Computed values

r²SCAN gives BaSrPdTiO6 [F-43m] a volumetric mass density of 6.36 g/cm3, an energy relative to the most stable decomposition products of 53 meV/atom and a cohesive energy (E_coh) of 5.47 eV/atom. r²SCAN gives CsTeOF5 [P1] a volumetric mass density of 4.22 g/cm3, an energy relative to the most stable decomposition products of -5 meV/atom and a cohesive energy (E_coh) of 3.55 eV/atom. r²SCAN predicts that Li6MgTe4 [Cmcm] has a volumetric mass density of 3.42 g/cm3, an energy relative to the most stable decomposition products of 24 meV/atom and a cohesive energy (E_coh) of 2.99 eV/atom. r²SCAN predicts that L12 TiIr3 has a volumetric mass density of 18.16 g/cm3, an energy relative to the most stable decomposition products of -106 meV/atom, a cohesive energy (E_coh) of 7.30 eV/atom and a DOS at EF of 0.67 per eV per atom. r²SCAN gives Zn7B36N36 [Cm] a volumetric mass density of 2.33 g/cm3, an energy relative to the most stable decomposition products of 85 meV/atom, a cohesive energy (E_coh) of 6.31 eV/atom and a DOS at EF of 0.02 per eV per atom. r²SCAN predicts that HfCu2P2 [P-3m1] has a volumetric mass density of 8.03 g/cm3, an energy relative to the most stable decomposition products of -64 meV/atom, a cohesive energy (E_coh) of 4.90 eV/atom and a DOS at EF of 0.10 per eV per atom. r²SCAN predicts that La2PdGa [Pmmn] has a volumetric mass density of 7.04 g/cm3, an energy relative to the most stable decomposition products of 10 meV/atom, a cohesive energy (E_coh) of 4.46 eV/atom and a DOS at EF of 0.71 per eV per atom. r2SCAN+rVV10 predicts that CuZnAlTe3 [Cm] has a volumetric mass density of 5.44 g/cm3, an energy relative to the most stable decomposition products of 10 meV/atom and a cohesive energy (E_coh) of 3.28 eV/atom. r²SCAN predicts that LaAgAl3 [I4mm] has a volumetric mass density of 5.16 g/cm3, an energy relative to the most stable decomposition products of -29 meV/atom, a cohesive energy (E_coh) of 3.98 eV/atom and a DOS at EF of 0.26 per eV per atom. r²SCAN gives Cd15PdTe15 [Pmn2_1] a volumetric mass density of 5.78 g/cm3, an energy relative to the most stable decomposition products of 33 meV/atom and a cohesive energy (E_coh) of 2.28 eV/atom. r²SCAN predicts that WPtAg [P2/m] has a volumetric mass density of 16.94 g/cm3, an energy relative to the most stable decomposition products of 160 meV/atom, a cohesive energy (E_coh) of 5.52 eV/atom and a DOS at EF of 0.63 per eV per atom. r²SCAN gives Nd2Be2O5 [C2/c] a volumetric mass density of 6.49 g/cm3 and an energy relative to the most stable decomposition products of 14 meV/atom. r²SCAN gives MnFeSi [Pnma] a volumetric mass density of 6.28 g/cm3, an energy relative to the most stable decomposition products of -24 meV/atom, a cohesive energy (E_coh) of 4.54 eV/atom and a DOS at EF of 0.29 per eV per atom. r²SCAN predicts that SrZr3N4 [R-3m] has a volumetric mass density of 6.55 g/cm3, an energy relative to the most stable decomposition products of 8 meV/atom, a cohesive energy (E_coh) of 6.51 eV/atom and a DOS at EF of 0.21 per eV per atom. r²SCAN predicts that HfSi2P4 [R3m] has a volumetric mass density of 4.06 g/cm3, an energy relative to the most stable decomposition products of 105 meV/atom and a cohesive energy (E_coh) of 4.63 eV/atom. r²SCAN predicts that Mg3Be4CdH16 [P-4] has a volumetric mass density of 1.53 g/cm3 and a cohesive energy (E_coh) of 2.54 eV/atom.